Within HSE06, a neutral Zr vacancy (VZr) (next to 3 C and 3 N) in HfZrCN [P3m1, #156] (pure-element reservoirs, 32-atom supercell) (remark: doubtful: it includes the strain energy of another functional's geometry) is found to have an E_f of 7.36 eV. Within GGA-PBEsol, a neutral S vacancy (VS) in Hf₄SeS [P6̄m2, #187] (pure-element reservoirs, 24-atom supercell) is found to have an E_f of 4.40 eV. Within GGA-PBEsol, a neutral Sn interstitial in Sn3Ge2 [I-4m2] (30-atom cell, Sn-rich) is found to have an E_f of 1.89 eV. Within MACE-MPA-0 (machine-learned potential), a neutral O vacancy (VO) (site 4 of 4) in α-niobium dioxide [I4₁/a, #88] (supercell of 48 atoms, under oxygen-rich conditions) is found to have an E_f of 5.14 eV. Within BEEF-vdW, neutral Ar in an interstitial position (Arᵢ) in ZnNbF₆ [P312, #149] (pure-element reservoirs, 24-atom supercell) (remark: doubtful: it includes the strain energy of another functional's geometry) is found to have an E_f of 3.48 eV. Within GGA-PBEsol, a neutral Ir vacancy (VIr) (site 3 of 3) in Ca₂Ir₄ZnP₃ [P4̄m2, #115] (pure-element reservoirs, 30-atom supercell) is found to have an E_f of -0.01 eV. A neutral Cu vacancy (VCu) (next to 6 Ca and 3 Mg) in CaMgCu [P31m, #157] (pure-element reservoirs, 27-atom supercell) was studied in GGA-PBEsol, where its E_f equals 0.32 eV. Within r2SCAN+rVV10+SOC, a neutral Se vacancy (next to 1 Hg and 3 Zn) in HgZnSe2 [Pmn21] (32-atom cell, from the pure elements) (remark: doubtful: it includes the strain energy of another functional's geometry) is found to have an E_f of 2.39 eV. Within LDA, a neutral Na interstitial in Na5H4F [R-3m] (30-atom cell, from the pure elements) (remark: doubtful: it includes the strain energy of another functional's geometry) is found to have an E_f of 2.32 eV. Neutral N in an interstitial position (Nᵢ) in Ta₅Cu₄Ge₄ [P1̄, #2] (pure-element reservoirs, 26-atom supercell) was studied in r2SCAN+SOC (remark: doubtful: it includes the strain energy of another functional's geometry), where its E_f equals -0.38 eV. Within r2SCAN+D3(BJ), a neutral Se vacancy (site 1 of 5) in In7GaTe3Se5 [P3m1] (48-atom cell, from the pure elements) is found to have an E_f of 2.86 eV. A neutral Pb-on-Sr antisite in SrPb2O2Cl2 [C2/m] (28-atom cell, from the pure elements) was studied in rVV10, where its E_f equals 3.98 eV. A neutral O vacancy (VO) (site 1 of 9) in alumina [Pm, #6] (supercell of 30 atoms, under aluminum-rich conditions) was studied in PET-OMat-S (machine-learned potential), where its E_f equals 1.34 eV. Within GGA-PBEsol, a neutral Co vacancy (VCo) in Hf₃RhCo₂ [P4/mmm, #123] (pure-element reservoirs, 24-atom supercell) is found to have an E_f of 1.30 eV. A neutral P vacancy (VP) in BaThP₂O₈ [C2/c, #15] (pure-element reservoirs, 48-atom supercell) was studied in HSE06, where its E_f equals 12.74 eV. A neutral Rh vacancy (VRh) in MgRhPdGa [F4̄3m, #216] (pure-element reservoirs, 32-atom supercell) was studied in r²SCAN, where its E_f equals 1.11 eV.